Simulation summary

At the GGA-PBEsol level, Rb2TeI6 (space group Fm-3m) shows a formation energy from the elements of -0.8 eV per atom. According to r2SCAN+D3, Ba2YInSe5 (space group Cmc21) has a formation energy from the elements of -1.9 eV per atom.